Compound	Theory	Minimum interfacial distance [Å]	Interface dipole [eV]
hexagonal LiPd(10-11)/cubic ZnS(110) interface	r2SCAN+rVV10	2.28	-1.21
rhombohedral Sb(0001)/cubic PbF2(111) interface, lattice match 2	r2SCAN+rVV10	3.22	-0.117
Fm-3m Ac(111) on R-3m B6O(0001)	r2SCAN+rVV10	2.69	-1.82
cubic Ir(110)/rhombohedral B6P(01-12) interface	r2SCAN+rVV10	2.00	0.269